Calculated properties

Au₃AgCsRbP₂ in No. 8 by DFT (r2SCAN) -> harmonic average of the effective mass of holes over crystal directions 0.373 mₑ, highest phonon frequency at q = 0 for the cell used in the calculation 437.8 cm-1, excess enthalpy over a mechanical mixture of I-4m2 RbCsAu₄P₂ and I-4m2 RbCsAg₄P₂ -4.176 meV atom⁻¹
AlGa₆ScN₈ in No. 111 by DFT (r2SCAN) (remark: doubtful) -> harmonic average of the effective mass of holes over crystal directions 0.664 mₑ
Al₃AgCu₂O₆ in No. 12 by DFT (PBEsol) (remark: doubtful: two programs disagree under PBEsol) -> harmonic average of the effective mass of holes over crystal directions 1.633 mₑ
Sr3Ca2ZnN3Cl3 in Cm by vdW-DF-cx (remark: doubtful) -> harmonic average of the effective mass of holes over crystal directions 1.446 mₑ
Sn2Bi2STe4 in R3m by rVV10 -> harmonic average of the effective mass of holes over crystal directions 0.292 mₑ, G_VRH 11.44 GPa, VRH Young's modulus 30.63 GPa, C11 56.84 GPa, C12 25.64 GPa
Cd₅HgSe₂Te₄ in No. 156 by DFT (r2SCAN) -> harmonic average of the effective mass of holes over crystal directions 0.173 mₑ
InAlTe3 in Cmc21 by r2SCAN+D3(BJ) (remark: doubtful) -> harmonic average of the effective mass of holes over crystal directions 0.504 mₑ
Cd₂KCsAs₂ in No. 164 by TASK -> harmonic average of the effective mass of holes over crystal directions 0.112 mₑ
ThSrI₆ in No. 148 by DFT (PBEsol) (remark: doubtful) -> harmonic average of the effective mass of holes over crystal directions 1.188 mₑ
silver antimony sulfide in No. 62 by BEEF-vdW -> harmonic average of the effective mass of holes over crystal directions 1.454 mₑ
Ca₃BAsO₃ in No. 194 by SCAN+rVV10 -> harmonic average of the effective mass of holes over crystal directions 0.816 mₑ
Bi₂Sb₄O₈Se in No. 2 by DFT (PBEsol) -> harmonic average of the effective mass of holes over crystal directions 1.033 mₑ, G_VRH 19.82 GPa, VRH Young's modulus 45.68 GPa, Poisson's ratio (Hill) 0.152, longitudinal sound velocity v_l (polycrystalline) 2.687 km s⁻¹